First-principles data

| Formula | System | Theory | Remark | QCC C_Q for Zn-67 [MHz] |
|---|---|---|---|---|
| amorphous oxide of Ga and Zn in the atomic ratio 1:1 | Zn atom (bonded to 4 O at 1.95 to 2.10 Å), defect-free, quenched sample 7 | r2SCAN with semicore states | such values missed their lab check; a learned potential made the glass | -22.6 |